Simulation summary

Task: estimate the r²SCAN result for Si on Hf's site next to a vacancy of O in monoclinic HfO2 (P21/c) (on the O site with 3 Hf neighbours at a mean 2.08 Å, net spin 0 μB at charge -2 and 1 μB at charge -3, in a metastable form at charge -3) (remark: a lower electronic state was found; it has rearranged away from the named sites; one charge is never the lowest (negative U); from an extrapolated curve; such values missed their lab check).
Answer: relaxation energy (charge -3, from the geometry of charge -2) 0.79 eV and Huang Rhys factor (charge -3, from the geometry of charge -2) 30

Task: estimate the r²SCAN result for Hᵢ in cubic zinc monoselenide (net spin moment: 0 μB for charge +1, 1 μB for charge 0) (remark: a lower electronic state was found; one charge is never the lowest (negative U); such values missed their lab check).
Answer: relaxation energy (charge +1, from the geometry of charge 0) 2.42 eV

Task: estimate the HSE06 result for interstitial O in monoclinic ZrO2 (P21/c) (net spin 0 μB at charge 0 and 1 μB at charge -1) (remark: a lower electronic state was found; one charge is never the lowest (negative U); from an extrapolated curve; such values missed their lab check).
Answer: relaxation energy (charge -1, from the geometry of charge 0) 3.71 eV

Task: estimate the HSE06 result for Hg_Ge in rutile germanium(IV) oxide (P4₂/mnm) (net spin moment: 1 μB for charge +1, 2 μB for charge 0) (remark: such values missed their lab check).
Answer: relaxation energy (charge +1, from the geometry of charge 0) 0.83 eV, Huang Rhys factor (charge +1, from the geometry of charge 0) 12, effective phonon energy (charge +1, along the +1/0 configuration coordinate) 59 meV, relaxation energy (charge 0, from the geometry of charge +1) 0.97 eV, Huang Rhys factor (charge 0, from the geometry of charge +1) 14 and effective phonon energy (charge 0, along the +1/0 configuration coordinate) 61 meV

Task: estimate the DD-r2SCAN result for the (Ga_Si + Niᵢ) complex in elemental silicon-I (net spin moment: 1 μB for charge 0, 0 μB for charge -1) (remark: such values missed their lab check).
Answer: relaxation energy (charge 0, from the geometry of charge -1) 0.10 eV, Huang Rhys factor (charge 0, from the geometry of charge -1) 6.7, effective phonon energy (charge 0, along the 0/-1 configuration coordinate) 15 meV, relaxation energy (charge -1, from the geometry of charge 0) 0.10 eV, Huang Rhys factor (charge -1, from the geometry of charge 0) 6.7 and effective phonon energy (charge -1, along the 0/-1 configuration coordinate) 15 meV

Q: What does HSE06 give for Cu on Ga's site next to interstitial H in zinc-blende GaAs (F-43m) (net spin 1 μB at charge 0 and 0 μB at charge -1) (remark: from an extrapolated curve; such values missed their lab check)?
A: The relaxation energy (charge 0, from the geometry of charge -1) is 0.07 eV and the Huang Rhys factor (charge 0, from the geometry of charge -1) is 5.3.

Task: estimate the DD-r2SCAN result for Cr_Ti in anatase titanium(IV) oxide (net spin moment: 1 μB for charge +3, 2 μB for charge +2) (remark: the same atoms are lower as another defect; the spin is unsure; such values missed their lab check).
Answer: relaxation energy (charge +3, from the geometry of charge +2) 0.92 eV, Huang Rhys factor (charge +3, from the geometry of charge +2) 23, effective phonon energy (charge +3, along the +3/+2 configuration coordinate) 33 meV, relaxation energy (charge +2, from the geometry of charge +3) 1.19 eV, Huang Rhys factor (charge +2, from the geometry of charge +3) 32 and effective phonon energy (charge +2, along the +3/+2 configuration coordinate) 33 meV

Task: estimate the r²SCAN result for the (P_Ge + P_Ge) complex in diamond-cubic germanium (net spin moment: 1 μB for charge +1, 0 μB for charge 0) (remark: the pair isn't bound at some charges; such values missed their lab check).
Answer: relaxation energy (charge +1, from the geometry of charge 0) 0.13 eV, Huang Rhys factor (charge +1, from the geometry of charge 0) 9.1, effective phonon energy (charge +1, along the +1/0 configuration coordinate) 14 meV, relaxation energy (charge 0, from the geometry of charge +1) 0.11 eV, Huang Rhys factor (charge 0, from the geometry of charge +1) 7.7 and effective phonon energy (charge 0, along the +1/0 configuration coordinate) 14 meV

Q: What does r²SCAN give for Te on O's site in bixbyite In2O3 (Ia-3) (net spin 1 μB at charge +3 and 0 μB at charge +2, in a metastable form at charge +2) (remark: it has rearranged away from the named sites; one charge is never the lowest (negative U); such values missed their lab check)?
A: The relaxation energy (charge +3, from the geometry of charge +2) is 0.95 eV, the Huang Rhys factor (charge +3, from the geometry of charge +2) is 39, the effective phonon energy (charge +3, along the +3/+2 configuration coordinate) is 20 meV and the effective phonon energy (charge +2, along the +3/+2 configuration coordinate) is 17 meV.

Q: What does HSE06 give for Cr_La in hexagonal lanthanum sesquioxide (P3̄m1) (net spin moment: 1 μB for charge +2, 2 μB for charge +1) (remark: such values missed their lab check)?
A: The relaxation energy (charge +2, from the geometry of charge +1) is 1.23 eV, the Huang Rhys factor (charge +2, from the geometry of charge +1) is 33, the effective phonon energy (charge +2, along the +2/+1 configuration coordinate) is 32 meV, the relaxation energy (charge +1, from the geometry of charge +2) is 1.28 eV, the Huang Rhys factor (charge +1, from the geometry of charge +2) is 35 and the effective phonon energy (charge +1, along the +2/+1 configuration coordinate) is 32 meV.

Task: estimate the HISS result for the (C_Si + Hf_Si) complex in beta-trisilicon tetranitride (net spin moment: 1 μB for charge -1, 0 μB for charge -2) (remark: it has rearranged away from the named sites; such values missed their lab check).
Answer: relaxation energy (charge -1, from the geometry of charge -2) 3.36 eV and relaxation energy (charge -2, from the geometry of charge -1) 1.85 eV

Task: estimate the HSE06 result for Sc on Mg's site in MgO (Fm-3m) (net spin 0 μB at charge +1 and 1 μB at charge 0) (remark: such values missed their lab check).
Answer: relaxation energy (charge +1, from the geometry of charge 0) 1.30 eV, Huang Rhys factor (charge +1, from the geometry of charge 0) 16, effective phonon energy (charge +1, along the +1/0 configuration coordinate) 76 meV, effective phonon energy (charge 0, along the +1/0 configuration coordinate) 75 meV and emission width at 0 K (hole capture at charge 0) 0.75 eV